When an O atom (bonded to 1 In and 2 Ga at 1.85 to 2.24 Å) in amorphous InGaZnO4 cooled from the melt at 270 K/ps (defect-free quenched configuration #8) is calculated with r2SCAN (remark: such values missed their lab check; a learned potential made the glass), the ¹⁷O C_Q is 5.32 MHz and the asymmetry ηQ of the quadrupole coupling tensor is 0.54.